Calculated properties

Formula; Symmetry; Method; Remark; Result
Zr2PtSi2; P4/mbm; PET-OMat-S (machine-learned potential); -; "G_VRH 79.84 GPa; Young's modulus E in the Hill approximation 204.9 GPa; elastic constant C11 244.5 GPa; elastic constant C12 94.15 GPa; elastic constant C13 131.3 GPa; elastic constant C33 213.2 GPa"
PdSn2; Fm-3m; PET-MAD-S 1.6 (machine-learned potential); -; "G_VRH 21.03 GPa; Young's modulus E in the Hill approximation 57.99 GPa; elastic constant C11 120.8 GPa; elastic constant C12 58.87 GPa; elastic constant C44 16.15 GPa; Poisson's ratio (Voigt–Reuss–Hill average) 0.379"
NbCoPb; F-43m; LDA; -; "G_VRH 69.93 GPa; Young's modulus E in the Hill approximation 184.2 GPa; elastic constant C11 301.2 GPa; elastic constant C12 101.2 GPa; elastic constant C44 54.85 GPa; Poisson's ratio (Voigt–Reuss–Hill average) 0.317"
Zn2SnSe2S2; P2; PET-MAD-S 1.6 (machine-learned potential); -; "G_VRH 25.89 GPa; Young's modulus E in the Hill approximation 65.33 GPa; maximum zone-centre vibrational frequency of the computational cell 320.0 cm-1; mixing energy relative to Zn2SnSe4 and Zn2SnS4 in the P-42m structure 4.086 meV per atom; Poisson's ratio (Voigt–Reuss–Hill average) 0.262; longitudinal sound speed in the polycrystalline material 4.147 km s⁻¹"
Ba2Pt5Au5; Pmmm; PET-OMat-S (machine-learned potential); -; "G_VRH 41.30 GPa; Young's modulus E in the Hill approximation 110.1 GPa; Poisson's ratio (Voigt–Reuss–Hill average) 0.333"
Sr3Ga2O6; I4/mmm; SevenNet-l3i5 (machine-learned potential); -; "G_VRH 50.39 GPa; Young's modulus E in the Hill approximation 131.1 GPa; elastic constant C11 154.2 GPa; elastic constant C12 118.2 GPa; elastic constant C13 60.88 GPa; elastic constant C33 196.9 GPa"
KLiHgF6; P312; PET-MAD-S 1.6 (machine-learned potential); -; "G_VRH 11.31 GPa; Young's modulus E in the Hill approximation 30.10 GPa; elastic constant C11 48.93 GPa; elastic constant C12 27.11 GPa; elastic constant C13 19.20 GPa; elastic constant C33 40.93 GPa"
Cu3AgZn2Si2S8; C2; PET-MAD-S 1.6+D3(BJ) (machine-learned potential); -; "G_VRH 27.08 GPa; Young's modulus E in the Hill approximation 72.98 GPa; maximum zone-centre vibrational frequency of the computational cell 500.1 cm-1; mixing energy relative to Cu2ZnSiS4 and Ag2ZnSiS4 in the I-4 structure 17.91 meV per atom; Poisson's ratio (Voigt–Reuss–Hill average) 0.348; longitudinal sound speed in the polycrystalline material 5.249 km s⁻¹"
Ba2SrRuSb2O6; P-3m1; MACE-MPA-0 (machine-learned potential); -; "G_VRH 15.81 GPa; Young's modulus E in the Hill approximation 43.94 GPa; elastic constant C11 96.93 GPa; elastic constant C12 54.17 GPa; elastic constant C13 36.81 GPa; elastic constant C33 149.8 GPa"
LaScV2O8; I-4m2; r2SCAN; -; "G_VRH 44.45 GPa; Young's modulus E in the Hill approximation 119.8 GPa; mixing energy relative to LaVO4 and ScVO4 in the I41/amd structure 62.72 meV per atom; Poisson's ratio (Voigt–Reuss–Hill average) 0.347; longitudinal sound speed in the polycrystalline material 6.687 km s⁻¹; speed of sound (shear waves, polycrystal) 3.237 km s⁻¹"
Ga6Se5S; Cm; SevenNet-l3i5+D3(BJ) (machine-learned potential); -; "G_VRH 15.15 GPa; Young's modulus E in the Hill approximation 39.50 GPa; Poisson's ratio (Voigt–Reuss–Hill average) 0.304"
ordered Mo0.5W0.5Pt2Si3; Pm; MACE-MPA-0 (machine-learned potential); -; "G_VRH 88.80 GPa; Young's modulus E in the Hill approximation 233.7 GPa; maximum zone-centre vibrational frequency of the computational cell 360.2 cm-1; mixing energy relative to MoPt2Si3 and WPt2Si3 in the Pmc21 structure -4.943 meV per atom; Poisson's ratio (Voigt–Reuss–Hill average) 0.316; longitudinal sound speed in the polycrystalline material 5.352 km s⁻¹"
MgHfN2; R-3m; PBEsol; -; "G_VRH 142.4 GPa; Young's modulus E in the Hill approximation 344.4 GPa; elastic constant C11 465.4 GPa; elastic constant C12 100.3 GPa; elastic constant C13 71.94 GPa; elastic constant C33 371.8 GPa"
YRh2Sn; I4/mmm; MACE-MPA-0 (machine-learned potential); doubtful: it relaxed to a cell whose proportions differ from the given one's by over 8%; "G_VRH 33.15 GPa; Young's modulus E in the Hill approximation 90.82 GPa; elastic constant C11 175.6 GPa; elastic constant C12 67.39 GPa; elastic constant C13 106.0 GPa; elastic constant C33 138.1 GPa"
MgRhZn; I4/mmm; PET-OMat-S (machine-learned potential); -; "G_VRH 20.06 GPa; Young's modulus E in the Hill approximation 55.74 GPa; elastic constant C11 104.3 GPa; elastic constant C12 74.79 GPa; elastic constant C13 65.54 GPa; elastic constant C33 140.5 GPa"
Cu3VSSe3; R3m; PET-OMAD-S+D3(BJ) (machine-learned potential); -; "G_VRH 24.26 GPa; Young's modulus E in the Hill approximation 62.17 GPa; elastic constant C11 82.18 GPa; elastic constant C12 31.55 GPa; elastic constant C13 33.39 GPa; elastic constant C33 67.50 GPa"